Computed values

Calculations on Ba2FeF6 (I4/mmm) (spins alternating (101) planes) with r2SCAN meta-GGA yield a maximum spin magnetic moment on a single atom of 3.667 Bohr magnetons and an energy relative to the ferromagnetically initialized state of -24.12 meV per Fe atom. Measurements on Ba2FeF6 (I4/mmm) find an ordered moment of 3.46 μB (for Fe, 4.2 K).

With AM05, we obtain for Pt2K4Te3Se (Cm) (+1.6% biaxial strain parallel to (100)) (remark: doubtful) a CBM effective mass of 0.40 m_e.

Calculations on Sn4Au4SrBa (P4mm) with BLYP yield a mean atomic volume of 29.0 Å^3/atom.

With DFT (PBEsol), we obtain for Fe2RuBa3Se9 (P-3m1) a density of states within about 0.4 eV of the Fermi energy of 0.978 states/eV per atom, a spin polarisation in the vicinity of the Fermi level of -29.91 % and a maximum spin magnetic moment on a single atom of 2.775 Bohr magnetons.

With optB88-vdW, we obtain for HfSn3SSe7 (Cm) (+1% [010] uniaxial strain) an energy relative to the unstrained structure of 0.811 meV/atom and a uniaxial stress (tension positive) of 0.947 GPa.

With GFN1-xTB (tight binding), we obtain for 1T-TiS2 (P-3m1) (+2% strain along [0001], no Poisson relaxation) (remark: doubtful: it relaxed to a cell whose proportions differ from the given one's by over 8%) a calculated Eg of 0.00 eV. Experimentally, unstrained TiS2 (P-3m1) has a band gap of 0.2 eV (approximate, degenerate semiconductor).

Calculations on Pb3Au2Hg2Sb4 (P-3m1) with PET-OMAD-S (machine-learned potential) (remark: without LO-TO splitting) yield a highest Γ-point phonon frequency of 113 cm⁻¹.

With HSE06 hybrid DFT, we obtain for Ce2O2Cl5 (Cmmm) (-0.75% biaxial strain parallel to (010)) a calculated Eg of 0.00 eV.